First-principles data

formula; system; functional; remark; thermodynamically stable charge state with E_F at the valence band maximum of amorphous In3GaZn2O8 [e]; stable defect charge for the Fermi level at the bottom of the conduction band of amorphous In3GaZn2O8 [e]
Ga_Hf near the a-HfO2/a-In3GaZn2O8 interface; distance to interface 2 = 1.2 Å, in a-HfO2, O coordination number 6; hybrid DFT (HSE06); "one site in one model; shallow levels aren't counted"; 1; -1